Calculations on Se substituting for Te in a sheet of Li2TeI6 (1 in 7) with PBEsol yield an IP of 6.39 eV.

Calculations on CdGaSbTe (11-20) [R3m] (4.4 Å slab) with PBEsol yield an IP of 5.16 eV.

Calculations on Ge5Si (110) [C2/m] (slab thickness 7.6 Å, H-passivated) with HSE06 yield an IP of 5.16 eV.

With mTASK, we obtain for AgAlSe2 (11-20) [P3m1] (3.7 Å slab) an IP of 5.98 eV.

Calculations on a 2D form of BiSb2GaSe6 with LDA yield an IP of 5.35 eV.

With r2SCAN+rVV10, we obtain for CdHgS2 (010) [Pmc2_1] (21.5 Å slab) an IP of 6.08 eV.

Calculations on MgCdZnSe3 (10-10) [P6_3mc] (7.2 Å slab) with HISS yield an IP of 6.62 eV.

Calculations on a sheet of GeI2 [P-3m1] (1 layer) with HSE12s yield an IP of 6.37 eV.

With r²SCAN, we obtain for Ga5P2As2Sb (100) [C2] (8.9 Å slab) an IP of 4.89 eV.

Calculations on the (010) surface of BeHgZnTe3 [Imm2] (6.4 Å film) with HSE06 yield an IP of 5.38 eV.

Calculations on Cd2HgO3 (11-20) [R-3m] (6.8 Å slab) with HISS+SOC yield an IP of 6.27 eV.

With r²SCAN, we obtain for Cs4TlCl5 (110) [I4] (15.1 Å slab) an IP of 5.17 eV.